Calculated properties

At the DFT-LDA level, marshite (copper iodide) (at a pressure of 2 GPa) shows a shear modulus (Hill average) of 17.94 GPa, a Young's modulus (Hill average) of 49.37 GPa, an elastic constant C11 of 79.57 GPa, an elastic constant C12 of 59.55 GPa and an elastic constant C44 of 26.51 GPa. In experiments on CuI (sphalerite, F-43m) at ambient pressure, the C11 is 45.1 GPa, the C12 is 30.7 GPa and the C44 is 18.2 GPa.

At the DFT (r2SCAN) level, InSc4B2S [P-6m2] shows a formation energy of -0.75 eV/atom.

At the DFT (PBEsol) level, HfZrNi2 [Amm2] shows a resistivity at 300 K of 28.0 μΩ cm.

At the DFT (r2SCAN) level, Rh2CuSn [P4/mmm] (remark: doubtful: two programs disagree under PBEsol) shows a density of 11.00 g/cm³.

According to DFT (PBEsol), NbRuIrCo [Pmmm] has a formation energy of -0.33 eV/atom.

According to DFT (r2SCAN), ZrCu2Te3 [C2/m] (at a pressure of 8 GPa) has a longest distance from Zr to its first shell of neighbours of 2.974 Å and a change in volume of -12.37 %.

According to DFT (r2SCAN), W3Ta2Hf [P-3m1] has a resistivity times mean free path, ρλ (along c) of 8.398 10⁻¹⁶ Ω m².

According to DFT (r2SCAN), Na4HF3 [Pm-3m] has a computed band gap of 6.02 eV.